DFT (r2SCAN) run on Th_Ir at the fcc Ir Σ9 (221)[1-10] symmetric tilt grain boundary, thorium at an areal density of one atom per 0.45 nm² of interface, tensile loading normal to the interface at 0 K, transverse lattice held constant, 76-site bicrystal with a minimum width of 5.4 Å and interfaces 13 Å apart, strain based on the impurity-free bicrystal's length (remark: a rearranged structure's, as it gave way in part first, so it may depend much on the loading steps) finished: maximally elongated Ir–Ir bond length at maximum stress = 5.86 Å, largest free-volume sphere radius at peak stress, measured to the nearest nucleus = 2.7 Å, maximum relative lateral slip of neighbor atoms at the stress maximum = 2.6 Å